Computed values

r2SCAN+SOC predicts that VAu (space group P21/m) has a density of states within about 0.2 eV of the Fermi level of 0.727 states/eV per atom and a mean Fermi velocity of 3.317 10⁵ m/s. HSE06 predicts that a (110) thin film of Sn2Au3Sb (about 13 Å thick (on the ordered crystal's own axes), with Ge for the outermost Sn) (remark: doubtful) has a density of states within about 0.2 eV of the Fermi level of 0.341 states/eV per atom. r2SCAN gives the SnNiLaSi(001) surface (space group Cmcm) (8.6 Å film) a density of states within about 0.2 eV of the Fermi level of 0.552 states/eV per atom. HSE06 gives the Rh2MoTi3(110) surface (space group P4/mmm) (6.6 Å film) a density of states within about 0.2 eV of the Fermi level of 0.668 states/eV per atom. HSE06 predicts that the (101) surface of CaFeC (space group P4/nmm) (12.6 Å film) has a density of states within about 0.2 eV of the Fermi level of 0.316 states/eV per atom. HSE12s predicts that the Ti3NbHfC5(110) surface (space group I4mm) (6.6 Å film) has a density of states within about 0.2 eV of the Fermi level of 0.144 states/eV per atom. HSE06 predicts that the ZnPt2LaSi(100) surface (space group P4/nmm) (4.2 Å film) has a density of states within about 0.2 eV of the Fermi level of 0.474 states/eV per atom. HSE06 predicts that the (100) surface of Nb4Ru5Co (space group C2/m) (13.3 Å film) has a density of states within about 0.2 eV of the Fermi level of 0.488 states/eV per atom. BEEF-vdW predicts that the (010) surface of Ru3CoNi2 (space group Cm) (7.8 Å film) has a density of states within about 0.2 eV of the Fermi level of 1.336 states/eV per atom, a spin polarisation near the Fermi level of 1.79 % and a largest spin moment on one atom of 1.625 μB. SCAN+rVV10 predicts that IrTiSr (space group P4/nmm) has a density of states within about 0.2 eV of the Fermi level of 1.039 states/eV per atom. HSE06 gives the Ir4Ru(110) surface (space group I4/m) (12.8 Å film) a density of states within about 0.2 eV of the Fermi level of 0.773 states/eV per atom. N12 gives the Ni2Pt(100) surface (space group C2/m) (15.4 Å film) a density of states within about 0.2 eV of the Fermi level of 1.624 states/eV per atom, a spin polarisation near the Fermi level of -64.21 % and a largest spin moment on one atom of 0.754 μB.